[HSE06] CaCrMoO6 (Cm, #8): largest atomic spin magnetic moment = 1.885 μB
[r²SCAN+D3(BJ)] OsHBr6 (C2/m, #12): largest atomic spin magnetic moment = 1.916 μB
[optB88-vdW] Sc6CoNiIn4 (I4/mmm, #139) (remark: doubtful: a missing or small moment may come from starting with too little spin, or none): largest atomic spin magnetic moment = 0.000 μB
[HSE06] Li14Cu2O9 (P-3): largest atomic spin magnetic moment = 0.738 μB
[HSE06+D3(BJ)] WMoVSe6 (Cm, #8), sheet, 2-layer stack: largest atomic spin magnetic moment = 1.247 μB
[HSE06] NaTl2CrCl6 (10-10) surface (P-3m1, #164), 11.9 Å thick: largest atomic spin magnetic moment = 2.870 μB
[PBEsol] NpCl4 (110) surface (I41/amd, #141), 14.5 Å thick: largest atomic spin magnetic moment = 3.126 μB
[HSE06] Ga2GeO5 (Pnnm, #58), point defect W_{Ge}, 1 in every 4 substituted (remark: doubtful: differences from other cells or methods may come from unequal k-meshes, smearings or other settings): largest atomic spin magnetic moment = 0.943 μB